First-principles data

At the PET-MAD-S 1.6 (machine-learned potential) level, Ca_Ga in SC16 gallium monoarsenide (1-in-16 replacement) shows a substitution energy of -0.78 eV.

At the MACE-MPA-0 (machine-learned potential) level, Bi_Sb (next to 1 Co, 1 Rh and 2 Sb) in Co3RhSb12 in R-3, rhombohedral (1-in-24 replacement) shows a substitution energy of 0.46 eV.

At the rMS-RPBEl level, Ag_Ru in Mo3Ru in Pm-3n, cubic (1-in-8 replacement) (remark: doubtful: it includes the strain energy of another functional's geometry) shows a substitution energy of 1.47 eV.

According to r²SCAN+D3(BJ), Na substituting for Ti in baddeleyite-type TiO2 in P21/c (1 in 8) has a substitution energy of 10.44 eV.

At the LDA level, Pb_Na (next to 4 As, 5 Na and 3 Tl) in AsNa2Tl in P2_1/m, monoclinic (1-in-24 replacement) (remark: doubtful: it includes the strain energy of another functional's geometry) shows a substitution energy of 1.08 eV.

At the PET-MAD-S 1.6 (machine-learned potential) level, Te substituting for Sb in GaAl5As5Sb in P3m1 (1 in 4) shows a substitution energy of -0.58 eV.

According to PBEsol, Co_Pt (site 1 of 3) in GaPt4Sr2Zn3 in C222, orthorhombic (1-in-12 replacement) has a substitution energy of 1.90 eV.

According to r2SCAN, Ir_Te in hexagonal gallium monotelluride (1-in-16 replacement) (remark: doubtful: it includes the strain energy of another functional's geometry) has a substitution energy of 3.17 eV.

At the PET-MAD-S 1.6 (machine-learned potential) level, Pb substituting for Al (site 4 of 5) in La2AgAl7 in P4mm (1 in 28) shows a substitution energy of 0.76 eV.

According to OFR2, Al_Hf in CdI2-type hafnium(IV) telluride (1-in-9 replacement) (remark: doubtful: it includes the strain energy of another functional's geometry) has a substitution energy of 2.04 eV.

At the MACE-MPA-0 (machine-learned potential) level, Sb_Ge (next to 3 Ge and 1 Sn) in Ge2Sn3 in Cm, monoclinic (1-in-12 replacement) shows a substitution energy of 0.11 eV.

According to PBEsol, Cu_Ru in AlFeRuTi in F-43m, cubic (1-in-8 replacement) has a substitution energy of 0.70 eV.

At the LDA level, Mo_Al (13-fold site) in Al2Fe3Si3 in P-1, triclinic (1-in-8 replacement) (remark: doubtful: it includes the strain energy of another functional's geometry) shows a substitution energy of 2.07 eV.

According to r2SCAN, Cu_Pt in Cr3Si-type PtTa3 (1-in-8 replacement) has a substitution energy of 2.02 eV.

At the r²SCAN+rVV10 level, Ta_Sn in a sheet of S4SnTe (1-in-12 replacement) (remark: doubtful: it includes the strain energy of another functional's geometry) shows a substitution energy of -1.96 eV.

According to PET-OMat-S (machine-learned potential), Sn_Ga in GaGeNaO4 in I-4, tetragonal (1-in-5 replacement) has a substitution energy of 2.12 eV.

According to r²SCAN+rVV10, Li_Mn in AlF5Mn in Cmcm, orthorhombic (1-in-6 replacement) (remark: doubtful: it includes the strain energy of another functional's geometry) has a substitution energy of 0.20 eV.

At the r2SCAN level, Mg_Ni in Ag2CuNiO4 in P2/m, monoclinic (1-in-4 replacement) (remark: doubtful) shows a substitution energy of -3.61 eV.

According to PBEsol, B_C in C2CsO2 in C2/m, monoclinic (1-in-16 replacement) has a substitution energy of -0.37 eV.

According to HSE06, Hg_Zn (site 6 of 8) in S5Te3Zn8 in P3m1, trigonal (1-in-32 replacement) has a substitution energy of 1.32 eV.

At the PBEsol level, Pd_Au (next to 11 Au and 1 Ti) in Au8Ti in I4/mmm, tetragonal (1-in-24 replacement) shows a substitution energy of -0.39 eV.

At the r²SCAN+D3(BJ) level, Te_Si (site 1 of 2) in silicon(IV) oxide (SiO2) in C2/c, monoclinic (1-in-12 replacement) shows a substitution energy of 7.37 eV.

At the TM level, Sn_Si (site 3 of 3) in GePd4Si3 in Pm, monoclinic (1-in-12 replacement) (remark: doubtful: it includes the strain energy of another functional's geometry) shows a substitution energy of 0.23 eV.

According to r2SCAN, Bi_Pd in MoSi2-type PdTi2 (1-in-9 replacement) (remark: doubtful) has a substitution energy of 1.72 eV.